Calculated properties

Task: estimate the r2SCAN on r2SCAN+rVV10 geometries result for a C atom (bonded to H and 2 C, and to Ru of the surface) of intact adsorbed NiCp2 on clean (110)-oriented RuAl surface (coverage 1.00 per nm²) (remark: partly dissociated, with a bond stretched by over 18%).
Answer: Q$_{Bader}$ of C (ground state) -0.07 e, q$_{Bader}$(C) with the core hole (hole charge included) -1.15 e and screening electrons gained by the adsorbate with the core hole (Bader count, which overstates charge transfer) 0.90

Task: estimate the PBE0-D3(BJ)/SMD//B3LYP-D4 result for the aqueous reaction H3PO4 + H8O6Si4 (SMILES O[Si]1(O)O[SiH2]O[SiH2]O[SiH2]O1) → Si(OH)2(OP(O)(OH)2)(OSiH2OSiH2OSiH2OH) (undissociated molecules at 1 mol/L in pure water, no explicit solvent) (remark: checked against only a few measurements).
Answer: change in Gibbs energy on reaction at 25 °C 17.9 kJ/mol

Task: estimate the r2SCAN+rVV10 result for gold atom replacing selenium in a free-standing 2H-WSe$_{2}$ monolayer.
Answer: stable charge state at midgap Fermi level 0.00 e

Task: estimate the ωB97M-V//r2SCAN+rVV10 result for the reaction AlBr2* + F* + HBr(g) → AlBr3* + HF(g) at a top Al atom (originally bonded to 3 F and 3 O) on fluorinated α-Al2O3(0001), with 10.2 F per nm² (in a rebuilt form of the surface, 1.37 nm² cell) (remark: not checked against measurements; a state may be metastable; the starting site has a lower form; the surface has many rebuilt forms, and lower ones may exist).
Answer: ΔE$_{rxn}$ for the ligand-uptake step 0.41 eV

Task: estimate the PBEsol on r2SCAN geometries result for an extra In atom in OSG (SiCOH) with a CH3:Si ratio of 1:3 (mean over cells' lowest sites) (remark: not checked against measurements; the glass is a bond-switching model).
Answer: (1+/0) defect level above the top of the valence band 4.28 eV

Task: estimate the harmonic transition-state theory on rev-vdW-DF2 result for the elementary step SiHOCH(CH$_{2}$N(CH$_{3}$)$_{2}$)(CH$_{3}$)* → SiOCH(CH$_{2}$N(CH$_{3}$)$_{2}$)(CH$_{3}$)* + H* on the (111) surface of nickel (remark: this method missed its lab check on barriers).
Answer: log₁₀ of the forward rate constant k$_{f}$ (s⁻¹) at 200 °C 13.0, log₁₀ of the forward rate constant k$_{f}$ (s⁻¹) at 300 °C 13.0, log₁₀ of the forward rate constant k$_{f}$ (s⁻¹) at 400 °C 13.1 and lg(k$_{rev}$/s⁻¹) at 300 °C, site-normalised, unit coverages 9.6

Q: What does optB88-vdW//rev-vdW-DF2 give for the surface reaction cyclo[CCCHCHCH](a) → CCHCHCHC(a) on the Rh(211) facet (remark: not checked against measurements)?
A: The reaction energy with each species adsorbed separately is -1.00 eV.

Task: estimate the r2SCAN + SOC result for Li2AuGa (space group F-43m) (remark: not checked against measurements).
Answer: squared free-carrier (Drude) plasma energy 58.9 eV²

Task: estimate the transition-state theory on rev-vdW-DF2//r2SCAN+rVV10 result for the reaction Si-H* + RuCp2 → Si-Ru(C5H5)* + CpH (RuCp2 = bis(cyclopentadienyl)ruthenium) on 4H-SiC(0001), with one H on each top Si atom (0.98 nm² cell, gas at 10 Pa) (remark: this method missed its lab check on sticking probabilities; a higher saddle may lie on the way; on the hexagonally stacked one of this polytype's two terraces).
Answer: Arrhenius activation energy of the reaction from the adsorbed state at 250 °C 2.96 eV, base-10 logarithm of the unimolecular rate constant from the adsorbed state in s⁻¹ at 250 °C -15.6, lg(k$_{rev}$/s⁻¹), T = 250 °C 9.3 and log10 of the reactive uptake coefficient at 250 °C -29.0

Q: What does binary-encounter-Bethe (BEB) theory on Hartree-Fock orbitals with an ωB97M-V threshold give for gaseous TeCl (name: tellurium monochloride) (remark: not checked against measurements)?
A: The total electron-impact ionization cross section Q$_{ion}$(10 eV) is 0.284 Å², the total electron-impact ionization cross section Q$_{ion}$(12 eV) is 0.959 Å², the total electron-impact ionization cross section Q$_{ion}$(15 eV) is 2.24 Å², the total electron-impact ionization cross section Q$_{ion}$(20 eV) is 4.33 Å², the total electron-impact ionization cross section Q$_{ion}$(30 eV) is 6.75 Å² and the total electron-impact ionization cross section Q$_{ion}$(50 eV) is 8.22 Å².

Q: What does LAK ΔSCF on r2SCAN geometries give for a Zn atom (with a share of the trapped electrons; neighbours O at 1.96, 1.96 and 2.05 Å; nearest metal In at 2.74 Å; 2.91 Å from the defect) at interstitial H (charge -1; as a hydroxyl; nearest metals Zn at 2.3 Å, Ga at 2.5 Å, Zn at 2.6 Å, In at 2.8 Å and Zn at 2.9 Å) in amorphous InGaZnO_x (In/Ga/Zn molar ratio 4/2/3) (remark: not checked against measurements; a learned potential made the glass; it may ionize in a larger cell; metals trap two of the electrons, and in HSE06 such forms are almost never as stable as charge +1; includes a lasting rearrangement of the glass; without the cell's charged background, about 0.2 eV higher per unit of positive charge)?
A: The ΔBE(Zn 2p) relative to the Zn mean in the defect-free film is -0.48 eV.

Task: estimate the transition-state theory on optB88-vdW//r2SCAN+rVV10 (no better than guessing on published processes) result for the initial uptake of bis(2,4-dimethylpentadienyl)ruthenium after the inhibitor (dimethylamino)trimethylsilane (100 Pa; a full layer wherever it stays) on bare Ru(0001) surface relative to amorphous SiO$_{2}$ with 4.1 OH nm⁻² (precursor at 10 Pa) (remark: r2SCAN+rVV10 missed its lab check on sticking probabilities; first steps on ideal surfaces, not a film's selectivity; one patch of a glass that a learned potential made; the slab has a lower form; this approach missed its lab check on selectivity; uptake on Ru(0001) may be too high; uptake on SiO2 is rough).
Answer: log10 uptake rate on Ru(0001) minus log10 uptake rate on SiO$_{2}$ at 150 °C 21.8 and log10 uptake rate on Ru(0001) minus log10 uptake rate on SiO$_{2}$ at 250 °C 17.4

Q: What does r2SCAN+rVV10 give for a freestanding (011)-oriented Hf$_{0.5}$Zr$_{0.5}$O$_{2}$ thin film 8 cation layers thick, cut from the ferroelectric orthorhombic Pca2_1 phase (polar axis c, Hf and Zr in alternate planes, with 2 H2O taken up on each face and 1 × (H⁺ taken off on the positive face and H⁺ added on the negative face) per 37 Å² cell) (remark: not checked against measurements)?
A: The interplanar spacing of cation planes 7 and 8, indexed from the surface the polarization points toward is 1.702 angstrom.

Task: estimate the DFT-r2SCAN result for a Ga atom (bonded to 4 O; 3.02 Å from the defect) at an O vacancy (charge +2; the missing O was bonded to 1 In and 3 Zn; nearest metals Zn at 2.2 Å, In at 2.4 Å, Zn at 2.8 Å, Ga at 3.0 Å and Zn at 3.0 Å) in amorphous In-Ga-Zn oxide (In:Ga:Zn = 1:3:6) (remark: not checked against measurements; a learned potential made the glass; without the cell's charged background, about 0.2 eV higher per unit of positive charge; with the core hole its sign may differ).
Answer: initial-state Ga 1s core-level binding energy shift relative to the Ga average in the defect-free film -0.12 eV and initial-state chemical shift of the Ga 1s XPS binding energy from the same atom's defect-free value -0.11 eV

Task: estimate the r2SCAN (VASP) result for In-site Sb at the (111) ISF in InP (space group F-43m) (charge 0) (remark: not checked against measurements).
Answer: segregation energy at the site closest to the fault plane (negative = bound) -0.103 eV and change in the fault energy per 1% of sites (of the In sites, estimated for a dilute random solution) -1.8 mJ/m²

Q: What does ωB97M-V//ωB97X-D3(BJ) give for the gas-phase dissociative ionization e⁻ + GeMe(NH2)3 → GeMe(NH2)2⁺ + NH2 + 2 e⁻ (remark: not checked against measurements)?
A: The thermodynamic threshold (T = 0 K) is 9.60 eV.

Task: estimate the HSE06 ΔSCF on r2SCAN+rVV10 geometries result for a surface Si atom (bonded to 3 N, and to F of the adsorbate; 1.9 Å below the adsorbate-free surface's top heavy atom) beside reacted XeF2 (split into Xe (with no bond to the surface) and 2 × F (on Si)) on amorphous Si$_{3}$N$_{4}$ with NH$_{2}$ and NH surface densities of 4.3 and 4.3 nm⁻², respectively (coverage 0.86 per nm²) (remark: its lab check passed, but had no case like this; one small patch, and a learned potential made the glass; the surface is metastable, as it has a lower form; other products may be lower).
Answer: Si 2p3/2 BE (vs. E$_{vac}$ of the adsorbate-free surface, one-point calibration to experiment) 106.40 eV and ΔE$_{B}$(Si 2p3/2) relative to the substrate line 1.13 eV

Task: estimate the harmonic transition-state theory on rev-vdW-DF2 result for the transfer of one N(CH$_{3}$)$_{2}$ ligand from adsorbed Al(N(CH$_{3}$)$_{2}$)2 to the Al/Sc-terminated Al$_{3}$Sc(111) surface to leave adsorbed Al(N(CH$_{3}$)$_{2}$) (remark: this method missed its lab check on barriers).
Answer: log₁₀ of the forward rate constant k$_{f}$ (s⁻¹) at 200 °C 6.3, log₁₀ of the forward rate constant k$_{f}$ (s⁻¹) at 300 °C 7.6, log₁₀ of the forward rate constant k$_{f}$ (s⁻¹) at 400 °C 8.5 and lg(k$_{rev}$/s⁻¹) at 300 °C, site-normalised, unit coverages 10.2

Q: What does HSE06 on r2SCAN geometries give for 4H-SiC:Al (P63mc, [Al] = 3.0×10²¹ cm⁻³, 6.25% of Si sites) (periodic array of neutral dopants, site beside 4 C (hexagonal), at the undoped r2SCAN lattice, site symmetry 3m, no spin-orbit coupling) (remark: not checked against measurements; another form is close in energy, and other methods may prefer it)?
A: The valence-band shift ΔE$_{v}$ relative to the undoped crystal, aligned at the host cores is 0.346 eV, the unfolded weight at the valence band edge E$_{v}$ is 76 %, the projection of the VBM state onto Al is 6.0 %, the dopant-induced CB edge shift (host-core reference) is 0.126 eV, the retained spectral weight at the conduction band minimum (CBM) is 99 % and the Al character at the bottom of the conduction band is 1.7 %.

Q: What does DFT-r2SCAN give for an O atom (bonded to 3 Zn; to 1 Ga and 3 Zn without the defect; 2.87 Å from the defect) at an O vacancy holding one H (charge -1; as H on metal; the missing O was bonded to 2 Ga and 2 Zn; nearest metals Ga at 1.1 Å, Ga at 1.7 Å, Zn at 2.5 Å, Ga at 3.2 Å and Zn at 3.4 Å) in amorphous Ga-Zn-O with Ga:Zn = 2:1 (remark: such values missed their lab check; a learned potential made the glass; metals trap two of the electrons, and in HSE06 such forms are almost never as stable as charge +1; includes a lasting rearrangement of the glass)?
A: The ¹⁷O quadrupolar coupling constant C_Q is 3.93 MHz and the quadrupolar asymmetry parameter η$_{Q}$ is 0.09.

Task: estimate the PBE0-D3(BJ)//ωB97X-D3(BJ) result for the appearance of O⁺ from gaseous IrO$_{2}$F under electron impact (co-products: IrOF + 2 e⁻) (remark: not checked against measurements).
Answer: thermodynamic threshold (T = 0 K) 18.11 eV

Q: What does DFT (LDA) give for layered h-GaN (constrained flat) with 25% Sc on the cation sublattice and the dopants successively filling adjacent c-planes (stress-free, Ga36Sc12N48 cell) (remark: not checked against measurements)?
A: The ΔE vs. wurtzite (B4) is 299.2 meV per formula unit.

Task: estimate the DFT-r2SCAN result for an ordered substitutional alloy with Ti occupying 1/16 of the Si sites in Si (space group Fd-3m) (neutral Si15Ti cell of symmetry F-43m, in shear on (111) along [11-2], other stresses relaxed) (remark: not checked against measurements; the structure may change to another form before the highest stress; the functionals may not fail in the same way; earlier instabilities weren't tested).
Answer: ideal shear strength τ$_{max}$ (first peak of true stress vs. strain) 6.21 GPa, engineering shear strain at peak shear stress 24.5 % and change in ideal shear strength relative to the pure host -34.4 %

Task: estimate the r2SCAN+rVV10 result for H$_{2}$O(ads) on clean Nb(110) (coverage 0.81 per nm², intact) (remark: at best metastable, as a reacted form is lower in r2SCAN+rVV10).
Answer: net Bader charge of the adsorbate -0.07 e and adsorption-induced work function change -0.59 eV